DFT results

At the DFT (r2SCAN) level, a neutral missing rhodium atom (V_Rh) in CrFe4Rh [F-43m, no. 216] (24-atom supercell, referenced to the pure elements) shows a formation energy of 4.41 eV.
According to vdW-DF-cx, a neutral missing sulfur atom (Va_S) (site 3 of 7) in W3VS7Se [Pm, no. 6] (24-atom supercell, referenced to the pure elements) (remark: doubtful: it includes the strain energy of another functional's geometry) has a formation energy of 3.81 eV.
At the hybrid DFT (HSE06) level, a neutral missing tin atom (V_Sn) (site 2 of 3) in InAuNiSn [P3m1, no. 156] (36-atom supercell, referenced to the pure elements) (remark: doubtful: it includes the strain energy of another functional's geometry) shows a formation energy of 1.85 eV.
At the DFT (r2SCAN) level, the neutral silicon self-interstitial (Si_i) in HfCoSi [P4/nmm, no. 129] (24-atom supercell, referenced to the pure elements) shows a formation energy of 3.27 eV.